Computed values

L21 SnMnPd₂ was studied in r2SCAN, where its shear modulus equals 35 GPa and its elastic modulus equals 98 GPa.
Within r2SCAN, monoclinic IrRh₅Se₈ (space group P2) is found to have a shear modulus of 62 GPa.